DFT-r2SCAN run on quartz (O2Si) [P3_221], Zr–vacancy complex (ZrSi–VO), net spin 0 μB at charge +2 and 1 μB at charge +1, in a metastable form at charge +2 (remark: one charge is never the lowest (negative U); this method missed its lab check) finished: (+/2+) double donor level above the valence band = 2.35 eV, (+/2+) double donor level below the conduction band = 4.26 eV
DFT-HSE06 run on A-type La2O3, C substitutional on La (CLa), net spin 2 μB at charge +3 and 1 μB at charge +2 (remark: the same atoms are lower as another defect; the host itself traps this carrier about as well) finished: (2+/3+) triple donor level above the valence band = 0.47 eV, (2+/3+) triple donor level below the conduction band = 4.77 eV
PBEsol on r2SCAN geometries run on interstitial Mo in amorphous MgAl2O4, mean over cells' lowest sites (remark: not checked against measurements; a learned potential made the glass; this method may prefer other sites) finished: (+/2+) double donor level above the valence band = 2.46 eV, (0/+) donor level above the valence band = 2.73 eV
DD-RSH-CAM run on YAG (Al5O12Y3) [Ia-3d], Mg substitutional on Y (MgY) (remark: the carriers may be the host's own; a charge may not be stable; the host's gap may be too wide; this method missed its lab check) finished: (+/2+) double donor level above the valence band = 1.34 eV, (0/+) donor level above the valence band = 2.05 eV
DFT-HSE06 run on GaInO4Zn [P2/m], N–Si complex (NO–SiGa), with its cations ordered, on the O site with 2 Ga + 2 Zn neighbours at a mean 2.03 Å, net spin 1 μB at charge +3 and 0 μB at charge +2 (remark: the pair isn't bound at some charges) finished: (2+/3+) triple donor level above the valence band = 0.66 eV, (2+/3+) triple donor level below the conduction band = 2.36 eV
DFT-r2SCAN run on monoclinic HfO2 [P21/c], Ca on Hf's site next to a vacancy of O, on the O site with 3 Hf neighbours at a mean 2.08 Å, net spin 0 μB at charge 0 and 1 μB at charge -1, in a metastable form at charge -1 (remark: this method missed its lab check) finished: acceptor ionization energy (-/0) = 3.54 eV, (-/0) acceptor level below the conduction band = 1.04 eV
DFT-r2SCAN run on diamond (C), substitutional Hf impurity (HfC), in its lowest form at each charge finished: (0/+) donor level above the valence band = 0.12 eV, pressure derivative of the (+1/0) level position above the valence-band maximum = 1 meV/GPa, pressure coefficient of E_C − ε(+1/0) = 5 meV/GPa
DD-PBE0 on r2SCAN geometries run on interstitial Ir in amorphous GeS2, mean over cells' lowest sites (remark: not checked against measurements; a learned potential made the glass; the guest binds to a flaw of the glass in some cells; a charge between them is left out, as it didn't stay on the guest) finished: (+/3+) transition level above the valence band = 0.08 eV
DD-r2SCAN run on OZn, As substitutional on O (AsO), net spin 0 μB at charge +5 and 1 μB at charge +4, in a metastable form at charge +5 (remark: it has rearranged away from the named sites; one charge is never the lowest (negative U); the same atoms are lower as another defect; an unsure charge correction) finished: (4+/5+) transition level above the valence band = 1.47 eV, (4+/5+) transition level below the conduction band = 1.88 eV
r2SCAN+rVV10 + SOC run on intralayer interstitial Pt in free-standing monolayer MoTe2 (2H phase) (remark: such values missed their lab check) finished: (+/2+) double donor level above the valence band = -0.55 eV, (+/2+) double donor level below the conduction band = 1.59 eV, (+2/+1) charge transition level relative to the vacuum level = -5.49 eV, (0/+) donor level above the valence band = 0.11 eV, donor ionization energy (0/+) = 0.93 eV, (+1/0) charge transition level relative to the vacuum level = -4.84 eV
HSE06 + a hydrogenic model with r2SCAN's band mass run on AlGa3P4 [P-43m], Sn substitutional on Al (SnAl), an ordered alloy (remark: this method missed its lab check) finished: (0/+) donor level above the valence band = 2.25 eV, donor ionization energy (0/+) = 0.04 eV
DFT-r2SCAN run on HfO4Zr [Pc], C substitutional on O (CO), on the O site with 2 Hf + 2 Zr neighbours at a mean 2.19 Å, net spin 0 μB at charge +2 and 1 μB at charge +1, in a metastable form at charge +2 (remark: one charge is never the lowest (negative U); this method missed its lab check) finished: (+/2+) double donor level above the valence band = 1.94 eV, (+/2+) double donor level below the conduction band = 2.52 eV